Computed values

silver replacing one host atom in the outermost plane of the ruthenium (10-11) surface; rev-vdW-DF2; height of Ag above the clean surface's top atoms: 0.40 Å; displacement of Ag from the lattice site: 0.42 Å; distance from Ag to the nearest Ru: 2.72 Å; Bader charge of Ag: -0.11 e; largest displacement of a host atom: 0.10 Å
one Ag atom filling a single Ru vacancy 4.2 Å beneath the Al/Ru-terminated (110) facet of RuAl; rev-vdW-DF2; height of Ag above the clean surface's top atoms: -4.20 Å; displacement of Ag from the lattice site: 0.02 Å; distance from Ag to the nearest Al: 2.67 Å; distance from Ag to the nearest Ru: 2.94 Å; Bader charge of Ag: -1.02 e; largest displacement of a host atom: 0.14 Å